First-principles data

According to ωB97X-D3(BJ), gaseous GeH3(SMe)⁻ (doublet, anion of: (methanethiolato)germane) (remark: the ion is at best metastable) has a maximum Hirshfeld spin population on a single terminal H atom bonded to the central Ge of 0.14 and a Hirshfeld spin population on the methanethiolato ligand of 0.34.